rhombohedral Ba$_{4}$CaSe$_{5}$ (space group R-3m) ([0001], [1-100] shear strain component = +1.12%) was studied in DFT-r2SCAN (remark: without LO-TO splitting), where its maximum zone-center phonon frequency (no LO-TO splitting) equals 215 cm⁻¹.
Within DFT-PBEsol, Sr6Bi3IBr2 (space group C2/m) (+1.5% biaxial strain in the (001) plane) (remark: without LO-TO splitting) is found to have a maximum zone-center phonon frequency (no LO-TO splitting) of 130 cm⁻¹.